Simulation summary

## tetragonal Fe5GaGe2 (No. 139), neutral Fe vacancy (V_Fe) (next to 8 Fe), 32-atom host supercell
GAM results
density of states within about 0.4 eV of the Fermi level: 0.970 states/eV per atom
spin polarisation near the Fermi level: -59.50 %
net spin moment of the cell: 40.58 μB
largest spin moment on one atom: 2.730 μB

## Ba3Ga3Si2NbO14 (P321), Sb substituting for Si, 1 in 4
r2SCAN results
lattice constant a: 8.618 Å
lattice constant c: 5.228 Å
mean distance from the doped site to its 4 nearest neighbours: 1.973 Å
change in volume per atom: 2.444 %

## La2Ir4AsP3 (P-4m2), neutral Ir interstitial, 30-atom cell
HSE06 results
density of states within about 0.4 eV of the Fermi level: 0.287 states/eV per atom

## cubic VWMoRu(110) surface (No. 216), 6.5 Å thick
MS1 results
work function: 4.71 eV

## tetragonal CaCoPdGe2 (No. 119), neutral Ge vacancy (V_Ge), 25-atom host supercell
r2SCAN results
mean outward shift of the defect site's first shell of neighbours: -0.395 Å
largest shift of a host atom: 2.175 Å

## tetragonal CrCo4 (No. 87)
MEAM (force field) results
bulk modulus: 193 GPa

## hexagonal Hf3Ti7Ga3Sb3 (No. 189), As at the Sb position (As_Sb), substitution level 1/6
r2SCAN results
density of states within about 0.4 eV of the Fermi level: 0.672 states/eV per atom

## trigonal TiVMo2N4(11-20) surface (No. 156), 7.0 Å thick
HSE06 results
density of states within about 0.2 eV of the Fermi level: 0.256 states/eV per atom